Crystal  Symmetry  Case  Method  Remark  Result
amorphous Al$_{2}$O$_{3}$ surface bearing 7.2 OH groups per nm²  -  H2 adsorbed on a full inhibitor layer of HCOOH (bound by HCOOH + OH* → CHO2* + H2O; 4.5 per nm²), A = 1.11 nm², P = 10 Pa  transition-state theory on rev-vdW-DF2//r2SCAN+rVV10  r2SCAN+rVV10 missed its lab check on layers' densities and losses; one patch of a glass that a learned potential made; the slab has a lower form  lg θ$_{eq}$ for molecular adsorption at 250 °C, with no reactions considered -7.7
bare Ir(111) surface  -  C atom (bonded to 3 H and N; one of 6 alike) of intact adsorbed HfCp(NMe2)3, coverage 0.98 × 10¹⁴ cm⁻²  RPBE ΔSCF on r2SCAN+rVV10 geometries  not checked against measurements  C 1s XPS chemical shift vs. gas-phase Hf(C5H5)[N(CH3)2]3 (C bonded to 3 H and N) after adding the surface's pre-adsorption work function -0.04 eV
interstitial O in amorphous In-Ga-Zn oxide (In:Ga:Zn = 1:3:6)  -  at a site where it rests at charge 0 as a peroxide ion, with O bonded to Ga at 1.94 Å, Ga at 1.97 Å, Zn at 2.35 Å, and O bonded to Zn at 2.06 Å, Zn at 2.32 Å, Zn at 2.49 Å  HSE06 (relaxed in HSE06)  a learned potential made the glass; not checked against measurements, and a related check on crystals missed; the RPA puts such levels lower in energy; one site in one model  (-2/0) thermodynamic transition level below the conduction band edge 1.45 eV
single gas-phase pair of neutral Sb and Bi atoms  -  state: lowest found, ratio: interaction energy / unscreened nuclear repulsion energy  scalar-relativistic r2SCAN  not checked against measurements  φ(r = 0.4 Å) 0.0597; φ(r = 0.45 Å) 0.0472; φ(r = 0.5 Å) 0.0383; φ(r = 0.6 Å) 0.0259; φ(r = 0.7 Å) 0.0177; φ(r = 0.8 Å) 0.0123
monoclinic hafnium dioxide  -  hydrogen-nitrogen pair (H$_{i}$–N$_{O}$), O site with Hf coordination number 4 and average bond distance 2.20 Å, supercell moment 1 μB for charge -1, 0 μB for charge -2, metastable atomic arrangement for charge -1  HSE  one charge is never the lowest (negative U); the pair isn't bound at some charges; such barriers missed their lab check, and real ones can be far lower  height of the crossing point above the initial-state minimum in the configuration coordinate diagram, electron capture at q = -1 0.13 eV; Marcus barrier for electron capture in charge state -1 0.15 eV
O loss from adsorbed HCOOH to give CHOH* and O* on Mo(110) after preadsorption of 2.3 C5H5 per nm²  -  cell cross-section 1.75 nm^2  RPBE//rev-vdW-DF2  the barrier may be too high, as the path starts above the reactants' lowest state  reaction barrier measured from the adsorbed reactant 0.36 eV; E$_{a}$,rev (from separately adsorbed products) 1.47 eV
gallium(III) arsenide  -  platinum-on-gallium substitution (Pt$_{Ga}$), net spin moment: 2 μB for charge +1, 3 μB for charge 0  HISS  the spin is unsure; such barriers missed their lab check, and real ones can be far lower  activation barrier for capture of a hole at charge 0, Marcus model 0.02 eV
Ru(CH$_{2}$CHCH$_{2}$)(a) → Ru(CH$_{2}$CCH$_{2}$)(a) + H(a) on the Ru(0001) facet  -  -  harmonic transition-state theory on optB88-vdW//rev-vdW-DF2  the same calculation in rev-vdW-DF2 missed its lab check on barriers  log₁₀ of the forward rate constant k$_{f}$ (s⁻¹) at 200 °C 5.8; log₁₀ of the forward rate constant k$_{f}$ (s⁻¹) at 300 °C 6.9; log₁₀ of the forward rate constant k$_{f}$ (s⁻¹) at 400 °C 7.7; log10(k$_{rev}$/s⁻¹) at 300 °C, per site at unit coverages 7.2
nitrogen incorporated in place of oxygen in an amorphous oxide of In, Ga and Zn in the atomic ratio 2:1:3  -  O site originally coordinated by two Zn (1.98, 2.08 Å) and two In (2.17, 2.22 Å), Fermi level at the CBM, relative to ½N$_{2}$ and ½O$_{2}$  DD-PBE0  a learned potential made the glass; not checked against measurements, and a related check on crystals missed; one site in one model  E^f (q = +1) 6.17 eV; E^f (q = -1) 3.84 eV
SrCu2As2  I4/mmm  r2SCAN structure  HSE  -  ⟨v$_{F}$⟩ 6.46 ×10⁵ m/s
monoclinic zirconium oxide  #14  vacancy-vacancy pair (V$_{O}$–V$_{O}$), charge +1, spin 1/2, on the O site with 4 Zr at a mean 2.21 Å and the O site with 3 Zr at a mean 2.09 Å, about C1 symmetry, nucleus: Zr with 7 O at 2.06 to 2.27 Å, 3.41 Å from the atom with the most spin  DD-PBE0 on HSE06 geometries  not checked against measurements  quadrupolar coupling constant of ⁹¹Zr -28.7 MHz
Ru(PF$_{3}$)$_{3}$ adspecies on the Al termination of RuAl(100)  -  -  rev-vdW-DF2  some starts fell apart, so it may be short-lived  d(Ru_ads–Al_surf), shortest 2.70 Å; d(P_ads–Al_surf), shortest 2.96 Å; longest Ru–P bond in the adsorbed species 2.21 Å; longest F–P bond in the adsorbed species 1.61 Å
amorphous SiO2 with 4.1 OH per nm²  -  O atom (in a molecule with no bond to the surface; bonded to C; accepting an H bond from O) of intact adsorbed EtCOOH, coverage 0.69 per nm²  HSE06 ΔSCF on r2SCAN+rVV10 geometries  its lab check passed, but had no case like this; one small patch, and a learned potential made the glass; the surface is metastable, as it has a lower form  oxygen 1s ionisation energy referred to the adsorbate-free surface's vacuum level after calibration against a single measured line 537.68 eV; ΔBE(O 1s) vs. the substrate peak -0.49 eV
perovskite SrHfO3 with 2 Y for Hf and 1 O vacancy in 8 formula units  -  lowest arrangement found, stress-free, space group Pm, pseudocubic axes a ≤ b ≤ c  LDA  the same calculation in r2SCAN+rVV10 missed its lab check  soft-mode frequency (E ∥ a) 65 cm-1; b-axis soft-mode frequency 226 cm-1; c-axis soft-mode frequency 66 cm-1; soft-mode share of the a-axis lattice permittivity 0.20; fraction of the b-axis ionic permittivity due to the soft mode 0.10; relative contribution of the soft mode to the lattice dielectric constant along c 0.08
Heusler LiPd2Ge  Fm-3m  r2SCAN structure  r2SCAN with spin–orbit coupling  the lattice has imaginary phonons at 295 K in one or more functionals  ballistic conductance per unit area across the (001) plane 0.959 ×10¹⁵ S/m²; ballistic conductance per unit area across the (110) plane 0.946 ×10¹⁵ S/m²; ballistic conductance per unit area across the (111) plane 0.954 ×10¹⁵ S/m²
amorphous indium gallium zinc oxide with an atomic ratio of In:Ga:Zn = 10:1:1  -  O atom (of a hydroxyl; neighbours In at 2.29 Å (which has 6 O), In at 2.34 Å (6 O), In at 2.43 Å (6 O); H at 0.974 Å; 0.97 Å from the defect) at interstitial H (charge +1; as a hydroxyl; nearest metals In at 2.6 Å, In at 2.7 Å, In at 2.7 Å, Ga at 2.9 Å and In at 3.0 Å)  HSE06 ΔSCF on r2SCAN geometries  a learned potential made the glass; without the cell's charged background, about 0.2 eV higher per unit of positive charge  core-electron binding energy shift ΔCEBE of O 1s from the O mean in the defect-free film 1.65 eV